Simulation summary

| formula | case | method | remark | result |
|---|---|---|---|---|
| B at the Σ11 (113)[1-10] symmetric tilt grain boundary in fcc Cu | one solute atom per 0.85 nm² | RPBE | only its sign in r2SCAN was checked against measurements | change in Griffith work of interfacial separation per solute atom (Rice-Wang, negative if embrittling), solute at the energetically preferred site on either fracture surface 0.43 eV |
| interstitial F at the coincidence interface of Al-terminated θ-CuAl2(001) with TiN(001) | one solute atom per 0.72 nm², matched at 1:4 surface cells, rotated by 0°, TiN strained by 0.3% and 0.3% | RPBE | the same calculation in r2SCAN missed its lab check; an idealized interface, with no sites tried inside the TiN | Rice-Wang change in work of separation per solute atom, solute on the CuAl2 fracture surface (negative if embrittling) -0.75 eV |
| Al at the coincidence interface of Mo(110) with bcc Ta(110) | one solute atom per 0.63 nm², matched at 9:8 surface cells, rotated by 19.5°, Ta strained by 1.1% and 1.1% | GGA-PBEsol | the same calculation in r2SCAN missed its lab check; an idealized interface, with no sites tried inside the Ta; an atom of the conductor has entered the other material | ΔW_sep per solute atom (Rice-Wang), solute on the Ta fracture surface, negative for embrittlement -0.82 eV |
| Cl substituting for Al at the Al3Sc(111)/N-terminated WC-type TaN(0001) coincidence interface | 0.87 nm² of interface per solute atom, surface cell ratio 1:4, relative rotation 0°, residual TaN strain -1.6% / -1.6% | r²SCAN | this method missed its lab check; an idealized interface, with no sites tried inside the TaN; the fracture surfaces are metastable; the conductor would break within itself first | Rice-Wang change in work of separation per solute atom, solute on the Al3Sc fracture surface (negative if embrittling) -2.31 eV; segregation-induced change in W_sep per unit area (solute staying on the Al3Sc fracture surface) -0.43 J/m2 |
| interstitial O at the coincidence interface of NiAl(110) with bcc Ta(110) | one solute per 0.70 nm² of interface, lattice-matched at 2:3 surface cells with a 0° twist, mismatch strain of 0.1% and 0.1% taken up by Ta | RPBE | the same calculation in r2SCAN missed its lab check; an idealized interface, with no sites tried inside the Ta; the conductor would break within itself first | Rice-Wang change in work of separation per solute atom, solute on the NiAl fracture surface (negative if embrittling) 0.90 eV |
| S substituting for Si at the Σ5 (210)[001] symmetric tilt grain boundary in fluorite NiSi2 | one solute atom per 1.30 nm² | RPBE | not checked against measurements; the cut leaves faces that lie above the crystal's plain ones | Rice-Wang ΔW_sep per solute, no solute migration to a better surface site after cleavage (< 0 embrittling) -1.04 eV |
| Al at the coincidence interface of Mo(110) with Ta-terminated WC-type TaN(0001) | one solute atom per 1.05 nm², matched at 15:14 surface cells, rotated by 0.4°, TaN strained by 1.4% and -0.7% | GGA-PBEsol | the same calculation in r2SCAN missed its lab check; an idealized interface, with no sites tried inside the TaN | Rice-Wang change in work of separation per solute atom, solute on the TaN fracture surface (negative if embrittling) 0.48 eV |
| C at the Mo(110)/TiN(111) coincidence interface with N-terminated TiN | 0.98 nm² of interface per solute atom, surface cell ratio 14:13, relative rotation 0.8°, residual TiN strain 0.2% / -2.7% | r²SCAN | this method missed its lab check; an idealized interface, with no sites tried inside the TiN; the fracture surfaces are metastable | ΔW_sep per solute atom (Rice-Wang), solute on the Mo fracture surface, negative for embrittlement -0.69 eV; segregation-induced change in ideal work of fracture per unit area, solute ending up on the Mo fracture surface -0.11 J/m2 |
| Ag at the coincidence interface of Cu(111) with Ti-terminated TiN(111) | one solute atom per 0.66 nm², matched at 4:3 surface cells, rotated by 30°, TiN strained by -2.4% and -2.4% | r²SCAN | this method missed its lab check; an idealized interface, with no sites tried inside the TiN; the conductor would break within itself first | ΔW_sep per solute atom (Rice-Wang), solute on the Cu fracture surface, negative for embrittlement -0.55 eV; segregation-induced change in ideal work of fracture per unit area, solute ending up on the Cu fracture surface -0.13 J/m2 |
| Cu substituting for Ir at the Σ3 (111)[1-10] symmetric tilt grain boundary in CsCl-type IrAl | one solute atom per 0.62 nm² | r²SCAN | not checked against measurements; the fracture surfaces are metastable; the host has moments that may be an artifact | change in Griffith work of interfacial separation per solute atom (Rice-Wang, negative if embrittling), solute at the energetically preferred site on either fracture surface -1.44 eV; change in work of separation per unit area (solute at its most stable site on either fracture surface) -0.37 J/m2; free surface segregation energy E_seg (bulk IrAl substitutional reference, solute in its lowest-energy site on either fracture surface, exothermic negative) -1.96 eV |
| Cl at the Rh(111)/TiN(111) coincidence interface with N-terminated TiN | 1.00 nm² of interface per solute atom, surface cell ratio 16:13, relative rotation 13.9°, residual TiN strain -0.4% / -0.4% | RPBE | the same calculation in r2SCAN missed its lab check; an idealized interface, with no sites tried inside the TiN | Rice-Wang change in work of separation per solute atom, solute on the TiN fracture surface (negative if embrittling) -3.32 eV |
| interstitial oxygen at the Σ3 (112)[1-10] symmetric tilt GB in RhAl (CsCl structure type) | one impurity atom per 0.87 nm² | RPBE | not checked against measurements | change in Griffith work of interfacial separation per solute atom (Rice-Wang, negative if embrittling), solute at the energetically preferred site on either fracture surface -1.63 eV |
| Ni solute at the Σ5(210)[001] STGB in fcc Rh | one impurity atom per 0.81 nm² | RPBE | only its sign in r2SCAN was checked against measurements | Rice-Wang ΔW_sep per solute, no solute migration to a better surface site after cleavage (< 0 embrittling) 0.15 eV |
| W substituting for Ti at the (131) twin boundary in C54 TiSi2 | one solute atom per 0.73 nm², with a the shortest axis and c the longest | RPBE | not checked against measurements | Rice-Wang ΔW_sep per solute, no solute migration to a better surface site after cleavage (< 0 embrittling) 0.54 eV |
| Cd at the (11-21)[1-100] symmetric tilt grain boundary in hcp Ti | one solute atom per 0.74 nm² | GGA-PBEsol | only its sign in r2SCAN was checked against measurements; the host has moments that may be an artifact | change in Griffith work of interfacial separation per solute atom (Rice-Wang, negative if embrittling), solute at the energetically preferred site on either fracture surface -0.89 eV |
| H segregated to the coincidence interface between Mo(110) and Si-terminated 3C-SiC(111) | 0.84 nm² of interface per solute atom, surface cell ratio 6:5, relative rotation 19.5°, residual SiC strain 2.3% / 0.2% | RPBE | the same calculation in r2SCAN missed its lab check; an idealized interface, with no sites tried inside the SiC; includes a transfer of charge that parted faces wouldn't have | Rice-Wang change in work of separation per solute atom, solute on the SiC fracture surface (negative if embrittling) -1.43 eV |
| manganese on W sites in the tetragonal WSi2(110) / Ti-terminated TiN(111) coincidence interface | 0.71 nm² of interface per solute atom, surface cell ratio 4:9, relative rotation 0.2°, residual TiN strain 1.2% / 0.4% | RPBE | the same calculation in r2SCAN missed its lab check; an idealized interface, with no sites tried inside the TiN; the conductor would break within itself first | Rice-Wang change in work of separation per solute atom, solute on the WSi2 fracture surface (negative if embrittling) -0.42 eV |
| interstitial H at the (111) twin boundary in NiSi with the MnP structure | one impurity atom per 1.14 nm² | GGA-PBEsol | not checked against measurements; the cut leaves faces that lie above the crystal's plain ones | change in Griffith work of interfacial separation per solute atom (Rice-Wang, negative if embrittling), solute at the energetically preferred site on either fracture surface -0.73 eV |
| Ti on the Sc sublattice at the Σ5 (210)[001] symmetric tilt GB of Cu3Au-type Al3Sc | one impurity atom per 1.12 nm² | GGA-PBEsol | not checked against measurements | change in Griffith work of interfacial separation per solute atom (Rice-Wang, negative if embrittling), solute at the energetically preferred site on either fracture surface -0.09 eV |
| Ru-site Si at the [1-10] symmetric tilt Σ3 (111) grain boundary in CsCl-type RuAl | one impurity atom per 0.62 nm² | RPBE | not checked against measurements; the fracture surfaces are metastable | change in Griffith work of interfacial separation per solute atom (Rice-Wang, negative if embrittling), solute at the energetically preferred site on either fracture surface -0.85 eV |
| Ta at the [1-10] Σ11 (113) symmetric tilt grain boundary in bcc Mo | one impurity atom per 0.99 nm² | GGA-PBEsol | only its sign in r2SCAN was checked against measurements | Rice-Wang ΔW_sep per solute, no solute migration to a better surface site after cleavage (< 0 embrittling) 0.54 eV |
| Al solute at the fcc Ir Σ5 (001) twist grain boundary | one impurity atom per 0.74 nm² | r²SCAN | only its sign was checked against measurements | Rice-Wang ΔW_sep per solute, no solute migration to a better surface site after cleavage (< 0 embrittling) -0.08 eV; change in ideal work of separation per area, solute remaining where cleavage leaves it -0.02 J/m2 |
| S substituting for Co at the coincidence interface of B20 CoSi(001) with Ta-terminated WC-type TaN(0001) | one solute atom per 1.54 nm², matched at 8:21 surface cells, rotated by 0°, TaN strained by -0.5% and -1.5% | GGA-PBEsol | the same calculation in r2SCAN missed its lab check; an idealized interface, with no sites tried inside the TaN; the interface was relaxed in a higher electronic state; a lower, rearranged form on a fracture surface isn't counted; the conductor would break within itself first | Rice-Wang change in work of separation per solute atom, solute on the TaN fracture surface (negative if embrittling) -4.39 eV |
| As-for-Si substitution at the Σ5 (310)[001] STGB of fluorite CoSi2 | one impurity atom per 0.89 nm² | r²SCAN | not checked against measurements; the host has moments that may be an artifact; the fracture surfaces are metastable | change in Griffith work of interfacial separation per solute atom (Rice-Wang, negative if embrittling), solute at the energetically preferred site on either fracture surface -1.20 eV; change in work of separation per unit area (solute at its most stable site on either fracture surface) -0.22 J/m2; free surface segregation energy E_seg (bulk CoSi2 substitutional reference, solute in its lowest-energy site on either fracture surface, exothermic negative) -1.93 eV |